Simulation summary

compound & space group & case & theory & remark & result \\
\hline
diamond cubic Si & - & substitutional cobalt atom, in the q = +1 charge state & DFT (PBEsol) & from a small supercell, whose images affect the defect strongly; sensitive to a small gap between the defect's levels & on-site force constant of Co (in any direction) 13.4 eV/Å² \\
LaF$_3$ bulk phase & P-3c1 & etch reaction LaF3(s) + 3 Hhfac(g) → La(hfac)3(g) + 3 HF(g) & ωB97M-V//r2SCAN+rVV10 & only r2SCAN+rVV10 has a lab check's verdict & overall reaction energy per atom removed 3.28 eV \\
amorphous SiO$_2$ with a methylated surface, used as a model of SiOCH, having 2.8 Si-CH$_3$ and 1.4 OH per square nanometer & - & inhibitor layer of hexamethyldisilazane (bound by SiMe3(NHSiMe3) + H* → SiC3H9* + SiC3H11N), cell footprint 1.45 nm² & optB88-vdW//r2SCAN+rVV10 & r2SCAN+rVV10 missed its lab check on layers' densities and losses; another form might fill its gaps; one patch of a glass that a learned potential made; the slab may have a lower form & reaction energy per added molecule (from 0 to 0.7 per nm²) -0.92 eV; reaction energy per added molecule (from 0.7 to 1.4 per nm²) 0.33 eV \\
•Si≡Si3 defect near the HfSiO$_4$/Si(001) interface & - & 0.6 Å into the Si from interface 1, the upper (001) face of Si against HfSiO4, total charge 0, reaction: Si• + HF → Si-F + H & HSE06 + transition-state theory with a kT/h prefactor & one path at one site in one model; the released atom ends up bonded, not free; more than one step, with one saddle converged; not checked against measurements & log10 of the zero-point-corrected forward rate per second (at 125 °C) -0.7; log10 of the zero-point-corrected forward rate per second (at 400 °C) 5.1; log10 of the zero-point-corrected reverse rate per second (at 125 °C) 7.1; log10 of the zero-point-corrected reverse rate per second (at 400 °C) 9.7 \\
gaseous W(C2H5)Cl4 & - & - & ωB97M-V//ωB97X-D3(BJ) & - & ground-state spin multiplicity 2 \\
gas-phase dissociative ionization e⁻ + IrCp(CO)(py) → Ir(CO)(py) + Cp⁺ + 2 e⁻ & - & py: pyridine & r2SCAN-D4//ωB97X-D3(BJ) & not checked against measurements & thermochemical threshold energy at 0 K 11.24 eV \\
NiCp adsorbed on Al/Ni-terminated NiAl(110) & - & - & optB88-vdW//rev-vdW-DF2 & the same calculation in rev-vdW-DF2 missed its lab check & formation energy (against Ni(s), CH4(g) and H2(g)) 4.93 eV \\
α-GeTe & - & fluorine substituting for tellurium & r2SCAN+rVV10 & - & Bader charge of the F atom (defect charge +1) -0.77 e; Bader charge of the F atom (defect charge -1) -0.79 e \\
P21/c HfO$_2$ with 3.12% of the cations replaced by Gd and 3.12% by Ta & - & cell and ions relaxed to zero stress, single Hf$_{30}$GdTaO$_{64}$ SQS cell & HSE06 on r2SCAN+rVV10 geometries & not checked against measurements; 4f levels left out & calculated band gap (counting any defect levels) 5.27 eV \\
gas-phase reaction HfI4 + Si(NH2)(OSiH3)3 → Hf(NH2)I3 + SiI(OSiH3)3 & - & second reactant: a molecular model of an amino group on oxide; surface modeled: silicon oxynitride & ωB97M-V//ωB97X-D3(BJ) & not checked against measurements; the saddle lies below the separated products; another of the model's groups binds in the highest saddle, which may lie too low & activation enthalpy at 298 K (from separated reactants, singlet path) 10.8 kJ/mol \\
reaction SiOC(CH3)(CHC(CH3)(O))* → acac* + Si* on Si-terminated NiSi2(111) & - & acac: acetylacetonate & rev-vdW-DF2 & - & O-Si distance in the transition state (breaking bond) 1.90 Å; magnitude of the transition state's imaginary frequency (rigid slab) 92 cm-1; net Bader charge on the adsorbate in the transition state -0.72 e; zero-point correction to the forward barrier -0.06 eV \\
gaseous Cd(OiPr)2 & - & - & PBE0-D3(BJ) & - & Cd-O distance (centre to ligand) 1.969 Å; intrinsic atomic orbital charge on the central Cd 1.35 e; Bader charge on the central Cd 1.16 e \\